Within PBEsol, Al1 In3 N6 Sc2 (P3m1, trigonal) is found to have a formation energy per atom of -0.79 eV/atom.
Ag1 Cu2 Ni3 (P-3m1, trigonal) was studied in HSE06 (remark: doubtful), where its formation energy per atom equals 0.01 eV/atom.
Cd1 Cl6 Cs1 Ir1 (P312, trigonal) was studied in r2SCAN, where its formation energy per atom equals -1.28 eV/atom.
Within PBEsol+D3(BJ), a 2D sheet of Bi1 Sb1 Te3 is found to have a VBM depth below vacuum of 5.13 eV.
Within AM05, Cu2CdSnSe3Te (Aem2) (remark: doubtful: it includes the strain energy of another functional's geometry) is found to have an E − E(Cm ordering) of 0.884 meV/atom.
ordered CdS0.25Te0.75 (P3m1, trigonal) was studied in HSE06, where its average volume per atom equals 32.8 Å3/atom.
C5 W3 Zr3 (Cm, monoclinic) (biaxial ε_∥ = -1%, (001) plane) was studied in r2SCAN, where its average volume per atom equals 12.4 Å3/atom.
Within PBEsol, Cd1 O7 S2 (P-1, triclinic) (in the MgS2O7 lattice) is found to have a computed direct band gap of 4.684 eV.